Simulation summary

With DD-r2SCAN, we obtain for Pd on the Hf site in m-hafnium oxide (total magnetic moment 0 μB for q = -2 and 1 μB for q = -3) (remark: the host also self-traps holes; such barriers missed their lab check, and real ones can be far lower) a classical capture barrier from the configuration-coordinate curves (hole capture at charge -3) of 2.47 eV and a Marcus capture barrier (hole capture at charge -3) of 2.04 eV.
Calculations on the gas-phase dissociative ionization e⁻ + CuCl(C2Me2) → Cu(C2Me2)⁺ + Cl + 2 e⁻ (C2Me2: 2-butyne) with r2SCAN-D4//ωB97X-D3(BJ) (remark: not checked against measurements) yield a thermochemical threshold energy at 0 K of 11.05 eV.
Calculations on Zn on Ga's site next to a vacancy of O in InGaZnO4 (P2/m) (with its cations ordered, in its lowest form at each charge) with HSE06 (remark: not checked against measurements) yield a change in formation energy at a hydrostatic volume change of -1.5% (charge -1, Fermi level at the valence band top) of -55 meV, a change in formation energy at -2% biaxial strain in the (001) plane (charge -1, Fermi level at the valence band top) of -122 meV, a change in formation energy at -1% strain under uniaxial stress along [100] (charge -1, Fermi level at the valence band top) of -24 meV and a change in formation energy at +1% strain under uniaxial stress along [100] (charge -1, Fermi level at the valence band top) of 18 meV.
Calculations on the reaction O-H* + MoO2Cl2 → O-MoO2Cl* + HCl at a full inhibitor layer of (dimethylamino)trimethylsilane (bound by SiMe3(NMe2) + H* → SiC3H9* + C2H7N; 3.0 per nm²) on hydroxylated m-ZrO₂(1̄11), bridging OH coverage 4.5 nm⁻² (slab cell with a surface area of 1.33 nm²) with r2SCAN+rVV10 (remark: not checked against measurements; from a constrained structure, not a true saddle; the top may be a constrained point on the way into the layer) yield a transition-state energy (relative to the separated reactants) of 0.83 eV and a shift of the transition-state energy by the inhibitor (inhibited less uninhibited surface, each at its best site) of 3.00 eV.
With transition-state theory on r2SCAN+rVV10, we obtain for the etch step (*NH)2(*O)Si(OH) + HF(g) → (*NH)2(*O)SiF + H2O(g) (HF replacing OH) on a-Si₂N₂O with coverages of 1.7 nm⁻² for NH₂, 3.4 nm⁻² for OH and 3.4 nm⁻² for NH (reacting Si: initial d(Si-O) = 1.62, 1.66 Å, d(Si-N) = 1.70, 1.73 Å, 1.62 Å bond broken, 1.18 nm² supercell) (remark: this method missed its lab check on barriers; its edge-sharing tetrahedra may be unusually reactive; one patch of a glass that a learned potential made; one site of one small amorphous model; the surface is metastable, as it has a lower form) a log10 of the rate of crossing the barrier in s⁻¹ (from the gas at 1 Torr, per free site, 250 °C) of -3.6, a log10 of the rate of crossing the barrier in s⁻¹ (from the gas at 1 Torr, per free site, 600 °C) of -1.2, a log10 of the rate constant of crossing the barrier in s⁻¹ (from the adsorbed state, 25 °C) of -8.7, a log10 of the rate constant of crossing the barrier in s⁻¹ (from the adsorbed state, 250 °C) of 0.3 and a log10 of the rate constant of crossing the barrier in s⁻¹ (from the adsorbed state, 600 °C) of 5.0.
With HSE06, we obtain for an O vacancy (charge +1; the missing O was bonded to 1 In and 3 Ga; nearest metals Ga at 1.6 Å, Ga at 1.8 Å, Ga at 2.3 Å, In at 2.4 Å and Ga at 3.2 Å) in amorphous mixed oxide of indium, gallium and zinc in the atomic proportions 1:3:2 (remark: not checked against measurements; a learned potential made the glass) an energy relative to the mean of the two neighbouring charge states (positive if this form is never stable) of 0.93 eV.
Calculations on the ML InSe/ML Al₂Te₃ vdW heterostructure (Al₂Te₃ in the polar α-In₂Se₃ phase) (1×1-on-1×1 interface, polar layer strained to the common lattice, its dipole oriented away from the InSe adjoining its hexacoordinate side) with r2SCAN+rVV10 (remark: not checked against measurements) yield an interlayer binding energy of 15.44 meV/Å², an interlayer spacing between the facing atomic planes of 3.320 Å, an electrostatic potential step (vacuum above minus below) of -1.514 V and an electron transfer from the polar layer to InSe of 1.69 ×10¹² cm⁻².
Calculations on the gas-phase dissociative ionization e⁻ + Cu(acac)2 → Cu(acac) + acac⁺ (rearranged) + 2 e⁻ (acac: acetylacetonato) with ωB97M-V//ωB97X-D3(BJ) (remark: not checked against measurements) yield a thermochemical threshold energy at 0 K of 11.31 eV.